Within transition-state theory on HSE06-D3(BJ)//r2SCAN+rVV10, the reaction N-H* + GeH4 → N-GeH3* + H2 (first ligand exchange) on β-Si₃N₄(0001) with respective NH₂ and NH surface densities of 6.0 and 6.0 nm⁻² (cell area 1.50 nm²) (remark: r2SCAN+rVV10 missed its lab check on barriers) is found to have a log10 of the rate of crossing the barrier in s⁻¹ (from the gas at 1 Torr, per free site, 100 °C) of -18.7, a log10 of the rate of crossing the barrier in s⁻¹ (from the gas at 1 Torr, per free site, 200 °C) of -14.3, a log10 of the rate of crossing the barrier in s⁻¹ (from the gas at 1 Torr, per free site, 300 °C) of -11.4, a log10 of the rate of crossing the barrier in s⁻¹ (from the gas at 1 Torr, per free site, 400 °C) of -9.4, a log10 of the rate constant of crossing the barrier in s⁻¹ (from the adsorbed state, 100 °C) of -12.5 and a log10 of the rate constant of crossing the barrier in s⁻¹ (from the adsorbed state, 200 °C) of -7.5.

The band of the antisymmetric deformation of CH3 bonded to Ga (2 modes per cell) at the reacting site after the step AlMe2* → AlMe* + Me* (earlier: AlMe3 monomer dissociates at its bond to Me) on bare amorphous InGaZnO₄ (1.2 nm² surface cell) was studied in rev-vdW-DF2 (remark: not checked against measurements; one small patch, and a learned potential made the glass; the product may have lower forms), where its infrared intensity (per cell, field normal to the surface) equals 2.7 km/mol.

A free-standing 1.14 nm thick (110) film of WSi2 (space group I4/mmm) (5 atomic layers, with 5.6 Cl atoms/nm² adsorbed in an ordered layer on the top face, 300 K, current along [1-1-1], by projection on atomic spheres) was studied in DFT (r2SCAN), where its share of the ballistic conductance (on the adsorbed Cl) equals 7.3 %, its share of the ballistic conductance (layer 1 from the top, W/Si) equals 31.6 %, its share of the ballistic conductance (layer 2 from the top, W/Si) equals 8.8 %, its share of the ballistic conductance (layer 3 from the top, W/Si) equals 9.2 %, its share of the ballistic conductance (layer 4 from the top, W/Si) equals 11.6 % and its share of the ballistic conductance (layer 5 from the top, W/Si) equals 31.5 %.

Within harmonic transition-state theory on RPBE//rev-vdW-DF2, the reaction CH3CH2I* → C2H5* + I* on Ir(111) precovered with 2.9 PF3 per nm² (1.03 nm² cell) (remark: any barrier to entering the layer is left out) is found to have a log10 of the reaction probability per collision from the gas (300 °C, if the layer doesn't block it) of -10.5.